First-principles data

- BiScUO6 in P-31c, Sc 2p XPS peak, reference: scandium, in space group 194: r²SCAN core-level binding energy referenced to the VBM 398.91 eV, XPS chemical shift 0.61 eV, ΔBE (initial-state contribution) -1.76 eV, final-state contribution to the core-level shift 2.37 eV
- wurtzite-stannite Cu2HgSiS4, Si 2p XPS peak, reference: silicon, in space group 227: r²SCAN core-level binding energy referenced to the VBM 101.01 eV, XPS chemical shift 2.22 eV, ΔBE (initial-state contribution) 1.92 eV, final-state contribution to the core-level shift 0.30 eV
- In2WO4 in P-3m1, In 3d XPS peak, reference: indium, in space group 139: r²SCAN core-level binding energy referenced to the VBM 444.32 eV, XPS chemical shift 0.42 eV, ΔBE (initial-state contribution) -1.28 eV, final-state contribution to the core-level shift 1.70 eV
- BiSb3Te6 in R-3m, Sb 3d XPS peak, reference: antimony, in space group 166: r²SCAN core-level binding energy referenced to the VBM 528.70 eV, XPS chemical shift 0.50 eV, ΔBE (initial-state contribution) 0.24 eV, final-state contribution to the core-level shift 0.26 eV